Task: estimate the rev-vdW-DF2//r2SCAN+rVV10 result for the reaction Si (adatom) + Sb (top layer) → Si (top layer) + Sb (adatom) (an adatom's exchange into the top layer) on clean Si(001)-2x1, Sb top layer (2.36 nm² cell) (remark: not checked against measurements).
Answer: energy change of the reaction -0.27 eV and energy of reaction to the product, lowest-energy site found -0.31 eV

Task: estimate the HSE06-D3(BJ)//r2SCAN+rVV10 result for the reaction Si* + Hdmae(g) → Si(dmae)* + H* (on O) (dmae = 2-dimethylaminoethoxide) at a top Si atom (originally bonded to 4 O) on amorphous SiO2 with 1.4 free OH per nm² (1.45 nm² cell) (remark: not checked against measurements; one patch of a glass that a learned potential made; the site is in a strained three-membered ring; the surface is metastable, as it has a lower form).
Answer: reaction energy of ligand uptake -3.06 eV

Task: estimate the r2SCAN meta-GGA result for an O atom (bonded to 2 In and 2 Zn at 2.04 to 2.27 Å) in amorphous InZnO_x (In/Zn = 1/1) (defect-free, quenched sample 4) (remark: such values missed their lab check; a learned potential made the glass).
Answer: ¹⁷O quadrupolar coupling constant C_Q -1.87 MHz and asymmetry ηQ of the quadrupole coupling tensor 0.79

Q: What does r2SCAN meta-GGA give for an O atom (bonded to 2 Ga and 1 Zn; to 1 In, 1 Ga and 1 Zn without the defect; 2.17 Å from the defect) at an O vacancy (charge +2; the missing O was bonded to 1 Ga and 2 Zn; nearest metals Zn at 2.2 Å, Ga at 2.3 Å, Zn at 2.5 Å, Zn at 3.1 Å and Ga at 3.7 Å) in amorphous InGaZnO4 of low density (5.53 g/cm³) (remark: not checked against measurements; a learned potential made the glass; without the cell's charged background, about 0.2 eV higher per unit of positive charge; with the core hole its sign may differ)?
A: The O 1s binding energy shift without final-state effects, relative to the O average in the defect-free film is 0.61 eV and the initial-state oxygen 1s core-electron binding energy minus that of the same atom without the defect is 1.08 eV.